| compound | space group | theory | result | lab value |
|---|---|---|---|---|
| LaIn2Al2 | I4/mmm | DFT (PBEsol) | density 5.929 g/cm³; mean distance to the nearest neighbour 2.882 Å; mean distance from In to its 5 nearest neighbours 2.740 Å | - |
| monoclinic GaO4Sb | P2/c | r2SCAN meta-GGA | density 6.694 g/cm³; mean distance to the nearest neighbour 1.957 Å; lattice constant a 4.543 Å; lattice constant b 5.557 Å; lattice constant c 5.022 Å; β of the conventional cell 90.67 ° | GaO4Sb (tetragonal, P42/mnm): density = 6.57 g/cm³ |
| tetragonal Ag2CuSiTe4 | I-42m | r2SCAN meta-GGA | density 5.914 g/cm³; mean distance to the nearest neighbour 2.606 Å; lattice constant a 5.937 Å; lattice constant c 13.03 Å; mean distance from the Cu site to its 4 nearest neighbours 2.574 Å | - |
| LaPdGa2Al4 | P4/mmm | r2SCAN meta-GGA | density 5.425 g/cm³; mean distance to the nearest neighbour 2.614 Å; lattice constant a 4.292 Å; lattice constant c 8.186 Å; mean distance from the Pd site to its 8 nearest neighbours 2.553 Å | - |